DFT results

According to r²SCAN, CsRb<sub>2</sub>At<sub>3</sub> (P-3m1) (+1% isotropic strain within the (0001) plane) has a static permittivity of 5. According to HISS, ScZr<sub>2</sub>MgN (P4/mmm) (+0.8% isotropic strain within the (001) plane) has a volume of 18 Å³ per atom. At the GGA-PBEsol level, MoVSi (P4/nmm) shows an energy of formation of -0.4 eV per atom. According to rVV10, HfSnS3Se (Cm) (on the lattice of HfPtS3Se) (remark: doubtful: it relaxed to a cell whose proportions differ from the given one's by over 8%) has a calculated band gap of 0.4 eV. According to GGA-PBEsol, Sr2Zn3Al4Si (P-4m2) has an energy of formation of -0.3 eV per atom. At the r²SCAN level, In3AsS3 (Cm) (+1.5% uniaxial strain along [001]) shows a volume of 28 Å³ per atom. According to GGA-PBEsol, Zr<sub>2</sub>AuAg (P4/mmm) (same cell size and shape as Zr<sub>2</sub>AuZn) has a mean distance to the nearest neighbour of 2.909 Å and a mean distance from the Ag site to its 12 nearest neighbours of 2.982 Å. At the BEEF-vdW level, Fe<sub>3</sub>GaPb<sub>2</sub> (P6/mmm) shows a net moment of 0.0 μB per atom.